Computed values

A strontium substitutional on zirconium in amorphous ZrO2 was studied in hybrid DFT (HSE06) (remark: this method missed its lab check; a learned potential made the glass; only 3 of 6 sites gave a value), where its σ[ε_vert(-1→-2) − E_VBM] over sites equals 0.22 eV.